crystal; space group; case; functional; remark; result; experimental value
FeB-type BTi; -; lead-for-titanium substitution, 6.25% Pb; r2SCAN; -; DOS near E_F (about ±0.4 eV) 0.444 states/eV per atom; -
calcium palladium hydride Ca₂PdH₄; I4/mmm, tetragonal; -; r2SCAN; -; "lattice parameter along the a axis 3.547 Å; c 13.83 Å; theoretical density 3.639 g/cm³; average distance from each atom to its closest neighbor 1.990 Å; minimum interatomic distance 1.655 Å"; -
GeOSe₂Sr; P2₁2₁2₁, orthorhombic; (100) slab, 7.0 Å film; r²SCAN+rVV10; -; specific surface energy 0.62 J/m2; -
ZrTiGeSi3; C2221; neutral Zr-on-Si antisite (14-fold site), 36-atom cell; r²SCAN+SOC; -; DOS near E_F (about ±0.4 eV) 0.393 states/eV per atom; -
calcium palladium zinc germanide CaPdZn₂Ge; Imm2, orthorhombic; (100) slab, 8.3 Å film; r2SCAN; doubtful; DOS near E_F (about ±0.2 eV) 0.357 states/eV per atom; -
Co₄Ni₃Ag intermetallic; P2/m, monoclinic; neutral silver-on-cobalt antisite defect (next to 4 Ag, 6 Co and 2 Ni), 32-atom cell; PBEsol; -; "DOS near E_F (about ±0.4 eV) 1.121 states/eV per atom; spin polarisation of the electronic states near the Fermi level -70.02 %; M_tot per cell 32.62 μB; maximum atom-resolved spin moment 1.760 μB"; -
Ti2ZnN; P63/mmc; Ru substituting for Zn, 1 in 8; PBEsol; -; energy of substitution 0.45 eV; -
Ba3NiO4; R-3c; Se substituting for O (next to 6 Ba), 1 in 16; r²SCAN+rVV10; -; "M_tot per cell 8 μB; maximum atom-resolved spin moment 1.438 μB"; -
MgAlGaHfO6; R3; -; RPA@r²SCAN; -; energy relative to the composition-weighted average of MgGa₂HfO₆ and MgAl₂HfO₆ in their R3 forms 3.783 meV/atom; -
ordered PdNiGe₀.₅Si₀.₅; P4mm, tetragonal; neutral germanium-on-palladium antisite defect (next to 4 Ge, 4 Ni, 4 Pd and 1 Si), 24-atom cell; HSE06; -; DOS near E_F (about ±0.4 eV) 0.259 states/eV per atom; -
TiPt₆Ga intermetallic; P4/mmm, tetragonal; -; r2SCAN; -; DOS near E_F (about ±0.4 eV) 0.466 states/eV per atom; -
ScNbRuRh intermetallic; F4̄3m, cubic; (110) slab, 6.7 Å film; PBEsol; -; work function φ 4.29 eV; -
Hf5Nb3In4; Cm; -; HSEsol; doubtful: the average over energy may be far from the value at the Fermi level itself, and can even change the other way; DOS near E_F (about ±0.4 eV) 0.548 states/eV per atom; -
scandium bromide ScBr₃; R3̄, rhombohedral; two-dimensional crystal, 3 layers; r²SCAN+D3(BJ); -; theoretical band gap 3.41 eV; bulk ScBr3 (R-3): optical gap 3.5 eV (p to d band edge, approximate, optical absorption)
Mg₄ZrAg₅ intermetallic; P4/mmm, tetragonal; -; SevenNet-l3i5 (machine-learned potential); -; "Hill shear modulus 16.19 GPa; Young's modulus (Voigt–Reuss–Hill average) 45.19 GPa; elastic stiffness constant C11 79.22 GPa; elastic stiffness constant C12 69.80 GPa; elastic stiffness constant C13 67.21 GPa; elastic stiffness constant C33 81.94 GPa"; -
ordered Mo₀.₅W₁.₅Sb₃; Cm, monoclinic; -; SOGGA; -; "DOS near E_F (about ±0.4 eV) 0.488 states/eV per atom; energy relative to the composition-weighted average of Mo₂Sb₃ and W₂Sb₃ in their C2/m forms -0.029 meV/atom"; -
hafnium gold nitride HfAuN; Pmmn, orthorhombic; -; PET-OMat-S (machine-learned potential); doubtful; lowest zone-center optical phonon frequency (negative if imaginary) 49.43 cm-1; -
ISbZn; Cmcm, orthorhombic; -; PBEsol+D3(BJ); -; directionally averaged hole effective mass (harmonic mean) 0.204 mₑ; -
hafnium nickel phosphide HfNiP; P6̄m2, hexagonal; copper-for-nickel substitution, 1 in 12; r2SCAN; -; energy of substitution 0.98 eV; -
RbTlI2; R3m; -; MACE-MPA-0 (machine-learned potential); -; lowest zone-center optical phonon frequency (negative if imaginary) 26.89 cm-1; -
Sc₃Hf₂ZrIr₆ intermetallic; Cmmm, orthorhombic; -; PBEsol; -; atomic volume 16.7 Å3/atom; -
Zr2TiNbN4; P-6m2; (11-20) surface, 7.6 Å film; PBEsol; -; DOS near E_F (about ±0.2 eV) 0.595 states/eV per atom; -
manganese rhodium cobalt silicide MnRhCoSi; F4̄3m, cubic; -; PBEsol; -; atomic volume 11.9 Å3/atom; -
potassium strontium indium bromide KSr₂InBr₆; R3, rhombohedral; -; HSE06; -; "theoretical largest gap near E_F 4.297 eV; theoretical occupied-unoccupied gap 4.297 eV"; -